DFT results

| Compound | Symmetry | Method | Result |
|---|---|---|---|
| Rb<sub>3</sub>At<sub>2</sub>Br | Immm, No. 71 | r2SCAN+rVV10 | electron DOS mass m<sub>de</sub> 0.31 m_e; effective DOS N<sub>c</sub> (T = 300 K) 4.3e+18 per cm³; splitting between the lowest and second-lowest conduction bands 1.91 eV; hole mass 1.7 m_e; density of states effective mass of holes 2.0 m_e; VB effective density of states at 300 K 7.3e+19 per cm³ |
| Ra<sub>2</sub>CuHgO<sub>4</sub> | P4/mmm, No. 123 | DFT (r2SCAN) | electron DOS mass m<sub>de</sub> 1.9 m_e; effective DOS N<sub>c</sub> (T = 300 K) 6.3e+19 per cm³; gap to the next-higher conduction band in the same spin channel 0.55 eV; hole mass 0.52 m_e; density of states effective mass of holes 2.1 m_e; VB effective density of states at 300 K 7.6e+19 per cm³ |
| YAg<sub>2</sub>SbSe<sub>4</sub> | P2/m, No. 10 | DFT (r2SCAN) | electron DOS mass m<sub>de</sub> 0.34 m_e; effective DOS N<sub>c</sub> (T = 300 K) 5e+18 per cm³; splitting between the lowest and second-lowest conduction bands 1.36 eV; hole mass 0.20 m_e; density of states effective mass of holes 0.29 m_e; VB effective density of states at 300 K 4e+18 per cm³ |
| SrO<sub>2</sub> | C2/c, No. 15 | DFT (r2SCAN) | electron DOS mass m<sub>de</sub> 2.3 m_e; effective DOS N<sub>c</sub> (T = 300 K) 8.7e+19 per cm³; splitting between the lowest and second-lowest conduction bands 1.18 eV; hole mass 3.7 m_e; density of states effective mass of holes 7.7 m_e; VB effective density of states at 300 K 5.4e+20 per cm³ |
| MgTiPd<sub>2</sub>Bi<sub>2</sub> | I-42d, No. 122 | DFT (r2SCAN) | electron DOS mass m<sub>de</sub> 0.44 m_e; effective DOS N<sub>c</sub> (T = 300 K) 7.3e+18 per cm³; splitting between the lowest and second-lowest conduction bands 0.20 eV; hole mass 0.65 m_e; density of states effective mass of holes 0.81 m_e; VB effective density of states at 300 K 1.8e+19 per cm³ |
| HgRuF<sub>6</sub> | P-1, No. 2 | DFT (r2SCAN) | electron DOS mass m<sub>de</sub> 1.8 m_e; effective DOS N<sub>c</sub> (T = 300 K) 6e+19 per cm³; gap to the next-higher conduction band in the same spin channel 0.30 eV; spin splitting between the conduction band edges 0.97 eV; hole mass 6.2 m_e; density of states effective mass of holes 5.3 m_e |
| KBC<sub>4</sub>N<sub>4</sub> | I4<sub>1</sub>/a, No. 88 | DFT (r2SCAN) | electron DOS mass m<sub>de</sub> 19 m_e; effective DOS N<sub>c</sub> (T = 300 K) 2.1e+21 per cm³; splitting between the lowest and second-lowest conduction bands 0.00 eV; hole mass 12 m_e; density of states effective mass of holes 20 m_e; VB effective density of states at 300 K 2.3e+21 per cm³ |
| C<sub>12</sub>H<sub>15</sub>NOS | P-1, No. 2 | r2SCAN+rVV10 | electron DOS mass m<sub>de</sub> 3.7 m_e; effective DOS N<sub>c</sub> (T = 300 K) 1.8e+20 per cm³; splitting between the lowest and second-lowest conduction bands 0.21 eV; hole mass 7.1 m_e; density of states effective mass of holes 8.5 m_e; VB effective density of states at 300 K 6.2e+20 per cm³ |
| CsKU2O7 | P4/mmm | DFT (r2SCAN) | electron DOS mass m<sub>de</sub> 16 m_e; effective DOS N<sub>c</sub> (T = 300 K) 1.6e+21 per cm³; splitting between the lowest and second-lowest conduction bands 0.00 eV; hole mass 1.3 m_e; density of states effective mass of holes 1.4 m_e; VB effective density of states at 300 K 4.2e+19 per cm³ |
| Na<sub>3</sub>PS<sub>3</sub> | P2<sub>1</sub>3, No. 198 | DFT (r2SCAN) | electron DOS mass m<sub>de</sub> 5.7 m_e; effective DOS N<sub>c</sub> (T = 300 K) 3.4e+20 per cm³; splitting between the lowest and second-lowest conduction bands 0.00 eV; hole mass 9.0 m_e; density of states effective mass of holes 16 m_e; VB effective density of states at 300 K 1.5e+21 per cm³ |
| BaYOsO<sub>6</sub> | P312, No. 149 | DFT (r2SCAN) | electron DOS mass m<sub>de</sub> 3.1 m_e; effective DOS N<sub>c</sub> (T = 300 K) 1.4e+20 per cm³; gap to the next-higher conduction band in the same spin channel 0.15 eV; spin splitting between the conduction band edges 0.18 eV; hole mass 6.9 m_e; density of states effective mass of holes 8.7 m_e |
| Cu<sub>2</sub>MgSiS<sub>4</sub> | I-42m, No. 121 | DFT (r2SCAN) | electron DOS mass m<sub>de</sub> 0.29 m_e; effective DOS N<sub>c</sub> (T = 300 K) 3.9e+18 per cm³; splitting between the lowest and second-lowest conduction bands 0.17 eV; hole mass 1.3 m_e; density of states effective mass of holes 2.1 m_e; VB effective density of states at 300 K 7.8e+19 per cm³ |
| V<sub>2</sub>O<sub>5</sub> | C2/m, No. 12 | r2SCAN+rVV10 | electron DOS mass m<sub>de</sub> 3.0 m_e; effective DOS N<sub>c</sub> (T = 300 K) 1.3e+20 per cm³; splitting between the lowest and second-lowest conduction bands 1.32 eV; hole mass 2.5 m_e; density of states effective mass of holes 6.0 m_e; VB effective density of states at 300 K 3.7e+20 per cm³ |
| RbTl<sub>2</sub>In<sub>3</sub>F<sub>12</sub> | R-3m, No. 166 | DFT (r2SCAN) | electron DOS mass m<sub>de</sub> 0.69 m_e; effective DOS N<sub>c</sub> (T = 300 K) 1.4e+19 per cm³; splitting between the lowest and second-lowest conduction bands 1.68 eV; hole mass 24 m_e; density of states effective mass of holes 22 m_e; VB effective density of states at 300 K 2.6e+21 per cm³ |
| K<sub>2</sub>CeNp<sub>2</sub>S<sub>6</sub> | C2/m, No. 12 | r2SCAN+rVV10 | electron DOS mass m<sub>de</sub> 2.7 m_e; effective DOS N<sub>c</sub> (T = 300 K) 1.1e+20 per cm³; gap to the next-higher conduction band in the same spin channel 0.04 eV; spin splitting between the conduction band edges 0.77 eV; hole mass 7.5 m_e; density of states effective mass of holes 8.5 m_e |
| CoFeF<sub>5</sub> | Immm, No. 71 | r2SCAN+U | electron DOS mass m<sub>de</sub> 34 m_e; effective DOS N<sub>c</sub> (T = 300 K) 5e+21 per cm³; gap to the next-higher conduction band in the same spin channel 0.02 eV; hole mass 42 m_e; density of states effective mass of holes 29 m_e; VB effective density of states at 300 K 3.9e+21 per cm³ |
| AlVWO<sub>6</sub> | P-31c, No. 163 | r2SCAN+U | electron DOS mass m<sub>de</sub> 5.1 m_e; effective DOS N<sub>c</sub> (T = 300 K) 2.9e+20 per cm³; gap to the next-higher conduction band in the same spin channel 0.53 eV; hole mass 4.6 m_e; density of states effective mass of holes 9.0 m_e; VB effective density of states at 300 K 6.8e+20 per cm³ |
| RbYMgBr6 | P-31c | r2SCAN+rVV10 | electron DOS mass m<sub>de</sub> 3.1 m_e; effective DOS N<sub>c</sub> (T = 300 K) 1.3e+20 per cm³; splitting between the lowest and second-lowest conduction bands 0.00 eV; hole mass 5.0 m_e; density of states effective mass of holes 9.2 m_e; VB effective density of states at 300 K 7e+20 per cm³ |
| C<sub>3</sub>H<sub>5</sub>F<sub>6</sub>FeN<sub>4</sub>O<sub>3</sub>P | P-1, No. 2 | r2SCAN+rVV10 | electron DOS mass m<sub>de</sub> 20 m_e; effective DOS N<sub>c</sub> (T = 300 K) 2.3e+21 per cm³; splitting between the lowest and second-lowest conduction bands 0.00 eV; hole mass 19 m_e; density of states effective mass of holes 16 m_e; VB effective density of states at 300 K 1.7e+21 per cm³ |
| wurtsalt ZnZrN<sub>2</sub> | - | DFT (r2SCAN) | electron DOS mass m<sub>de</sub> 8.9 m_e; effective DOS N<sub>c</sub> (T = 300 K) 6.7e+20 per cm³; splitting between the lowest and second-lowest conduction bands 1.56 eV; hole mass 0.61 m_e; density of states effective mass of holes 1.2 m_e; VB effective density of states at 300 K 3.4e+19 per cm³ |
| SrMoON<sub>2</sub> | Pmc2<sub>1</sub>, No. 26 | DFT (r2SCAN) | electron DOS mass m<sub>de</sub> 1.3 m_e; effective DOS N<sub>c</sub> (T = 300 K) 3.6e+19 per cm³; splitting between the lowest and second-lowest conduction bands 0.74 eV; hole mass 1.3 m_e; density of states effective mass of holes 3.4 m_e; VB effective density of states at 300 K 1.6e+20 per cm³ |
| Cs<sub>2</sub>CuHgCl<sub>6</sub> | I4/mmm, No. 139 | r2SCAN+rVV10 | electron DOS mass m<sub>de</sub> 4.7 m_e; effective DOS N<sub>c</sub> (T = 300 K) 2.5e+20 per cm³; gap to the next-higher conduction band in the same spin channel 1.53 eV; hole mass 2.3 m_e; density of states effective mass of holes 3.4 m_e; VB effective density of states at 300 K 1.6e+20 per cm³ |
| RaSr<sub>4</sub>Ti<sub>5</sub>O<sub>15</sub> | P4/mmm, No. 123 | DFT (r2SCAN) | electron DOS mass m<sub>de</sub> 2.4 m_e; effective DOS N<sub>c</sub> (T = 300 K) 9.2e+19 per cm³; splitting between the lowest and second-lowest conduction bands 0.00 eV; hole mass 2.3 m_e; density of states effective mass of holes 5.9 m_e; VB effective density of states at 300 K 3.6e+20 per cm³ |
| NaPuSnCl<sub>6</sub> | P-31c, No. 163 | r2SCAN+rVV10 | electron DOS mass m<sub>de</sub> 10 m_e; effective DOS N<sub>c</sub> (T = 300 K) 8e+20 per cm³; gap to the next-higher conduction band in the same spin channel 0.00 eV; spin splitting between the conduction band edges 1.53 eV; density of states effective mass of holes 26 m_e; VB effective density of states at 300 K 3.2e+21 per cm³ |